Calculated properties

* interstitial O in amorphous In-Ga oxide (In:Ga = 1:1), charge -1, with O bonded to Ga at 1.94 Å, Ga at 2.03 Å, In at 2.42 Å, In at 2.47 Å: r2SCAN (remark: a learned potential made the glass) net Bader charge of that oxygen atom -1.07 e